Formula	Space group	Case	Method	Computed E$_{gap}$ [eV]
Pb$_{5}$SSe$_{2}$Te$_{2}$	Imm2, no. 44	+1.5% uniaxial strain along [010], other dimensions held	HSE06	0.86